Calculated properties

We ran HSE06 (partly with r²SCAN force constants) + T-matrix and Boltzmann transport on Ge on Ga's site in ZnInGaO4 (space group R3m) (ordered model, charge +1, no free-carrier scattering, 1e20 defects/cm³) (remark: the same calculation in r2SCAN missed its lab check on dopants that give free carriers; the real, disordered material conducts heat much less well) and found that its mean phonon-defect scattering rate from the mass change alone (1.5 THz) is 0.00091 ns⁻¹.